With r2SCAN, we obtain for Mn$_3$RhPt$_4$ in Cmmm a plasma energy of 4.32 eV, an rms Fermi velocity ⟨v_F²⟩^(1/2) of 4.16 ×10⁵ m/s, a ρ$_{0λ}$ product of 12.6 ×10⁻¹⁶ Ω m², a lowest plasma frequency ω$_p$ of 4.06 eV, a largest principal plasma frequency of 4.71 eV and a product of resistivity and electron mean free path along the most favourable axis of 11.2 ×10⁻¹⁶ Ω m².

Calculations on Y$_3$Cu$_6$Sn$_5$ in Immm with r2SCAN yield a Fermi-level DOS including spin-orbit effects of 0.26 per eV per atom.

Calculations on K$_4$MgU$_3$N$_8$ in R$\bar{3}$m with r2SCAN yield an ab-plane effective electron mass of 2.7 m₀ and a m$_e$* along c of 3.4 m₀.

Calculations on CaRhBi$_2$ in P4/nmm with r2SCAN+rVV10 yield a spectral width of the hyperbolic regime of 0.50 eV and an average imaginary part of the interband relative permittivity (800–2500 nm) of 28.

With r2SCAN, we obtain for Ba$_2$Zn$_5$Sn in Cmcm a worst-axis resistivity scaling figure of merit ρ$_0$ × λ of 38.3 ×10⁻¹⁶ Ω m² and a degree of spin polarization of the current of -1 %.

Calculations on ErPt2Si in Pnma with r2SCAN yield a Fermi-level density of states of 0.35 per eV per atom.

With r2SCAN, we obtain for Hf$_2$CoCuGe$_2$ in P3m1 a Fermi-level DOS including spin-orbit effects of 0.11 per eV per atom.

Calculations on MgGaGe in R$\bar{3}$m with r2SCAN yield a worst-axis resistivity scaling figure of merit ρ$_0$ × λ of 38.3 ×10⁻¹⁶ Ω m².

With r2SCAN, we obtain for Zr$_2$GaC in R3m a 11 component of the elastic stiffness tensor in Voigt notation of 274 GPa, a 12 component of the elastic stiffness tensor in Voigt notation of 73.4 GPa, a 13 component of the elastic stiffness tensor in Voigt notation of 64.8 GPa, a 33 component of the elastic stiffness tensor in Voigt notation of 241 GPa, a 44 component of the elastic stiffness tensor in Voigt notation of 74.8 GPa and a 14 component of the elastic stiffness tensor in Voigt notation of -0.4 GPa.

With r2SCAN, we obtain for Sc4AlSnN2 in P-6m2 an Im ε$_{inter}$ at ħω = 0.5 eV of 36, an Im ε$_{inter}$ at ħω = 0.75 eV of 31, an Im ε$_{inter}$ at ħω = 1 eV of 29, an Im ε$_{inter}$ at ħω = 1.25 eV of 27, an Im ε$_{inter}$ at ħω = 1.5 eV of 16 and an Im ε$_{inter}$ at ħω = 2 eV of 14.

Calculations on Pd$_8$Pt$_2$Te in C2/m with r2SCAN yield an EFG tensor eigenvalue V$_{zz}$ for Te of 1.53 ×10²¹ V/m² and an EFG asymmetry parameter η at the Te site of 0.54.

With r2SCAN, we obtain for TiCuGa in P$\bar{6}$m2 a Ti 3d partial density of states at the Fermi level per eV per Ti atom of 1.36, a Cu 3d partial density of states at the Fermi level per eV per Cu atom of 0.15, a Ga 4s partial density of states at the Fermi level per eV per Ga atom of 0.011 and a Ga 4p partial density of states at the Fermi level per eV per Ga atom of 0.17.